DFT results

Calculations on the cubic SrF2(111)/InSe(0001) (P63/mmc) interface with r2SCAN+rVV10 yield a work per unit area to separate the interface into two free surfaces of 0.302 J m-2, a shortest distance across the interface of 3.46 Å and an interfacial dipole shift of 0.00682 eV.
Calculations on the β-Ta2N(10-10)/orthorhombic YSi(010) interface with r2SCAN+rVV10 yield a work per unit area to separate the interface into two free surfaces of 2.35 J m-2, a shortest distance across the interface of 2.37 Å and a work function of Ta2N minus that of YSi of 1.76 eV.
With r2SCAN+rVV10, we obtain for the SiO2(101) (P43212)/tetragonal CuInS2(110) interface a work per unit area to separate the interface into two free surfaces of 1.58 J m-2, a shortest distance across the interface of 2.01 Å and an interfacial dipole shift of 1.58 eV.
Calculations on the cubic antiperovskite K3OI(100)/kesterite-type Cu2ZnSnS4(001) interface, lattice match 2 with r2SCAN+rVV10 yield a work per unit area to separate the interface into two free surfaces of 1.56 J m-2, a shortest distance across the interface of 1.94 Å and an interfacial dipole shift of -2.51 eV.
Calculations on the monoclinic Bi2In4S9(001)/cubic AlAs(110) interface with r2SCAN+rVV10 yield a work per unit area to separate the interface into two free surfaces of 1.24 J m-2, a shortest distance across the interface of 2.26 Å and an interfacial dipole shift of -0.0392 eV.
Calculations on P4/nmm SnO(001) on P-4m2 InGaSb2(100) [zincblende (110)] with r2SCAN+rVV10 yield a work per unit area to separate the interface into two free surfaces of 0.233 J m-2, a shortest distance across the interface of 3.74 Å and an interfacial dipole shift of -0.0104 eV.
Calculations on the tetragonal Cr5B3(112)/face-centered cubic Au(110) interface with r2SCAN+rVV10 yield a work per unit area to separate the interface into two free surfaces of 3.43 J m-2, a shortest distance across the interface of 2.12 Å and a work function of Cr5B3 minus that of Au of -0.0786 eV.
With r2SCAN+rVV10, we obtain for the cubic LaAlO3(110)/rhombohedral RbIO3(11-20) interface, lattice match 2 a work per unit area to separate the interface into two free surfaces of 0.872 J m-2, a shortest distance across the interface of 2.00 Å and an interfacial dipole shift of 1.33 eV.
With r2SCAN+rVV10, we obtain for the tetragonal AlGaAs2(100) [zincblende (110)]/orthorhombic Ca2SnO4(010) interface, lattice match 3 a work per unit area to separate the interface into two free surfaces of 2.20 J m-2, a shortest distance across the interface of 1.78 Å and an interfacial dipole shift of 0.107 eV.
Calculations on Fm-3m PtIn2(111) on Fm-3m Au(111) with r2SCAN+rVV10 yield a work per unit area to separate the interface into two free surfaces of 1.87 J m-2, a shortest distance across the interface of 2.61 Å and a work function of PtIn2 minus that of Au of -1.00 eV.
With r2SCAN+rVV10, we obtain for Pbcm CaNb2O4(010) on Pbcn CaNb2O6(100) a work per unit area to separate the interface into two free surfaces of 2.97 J m-2 and a shortest distance across the interface of 2.23 Å.
Calculations on the tetragonal MgF2(100)/rhombohedral Al2O3(01-12) interface with r2SCAN+rVV10 yield a work per unit area to separate the interface into two free surfaces of 1.68 J m-2, a shortest distance across the interface of 1.75 Å and an interfacial dipole shift of 1.01 eV.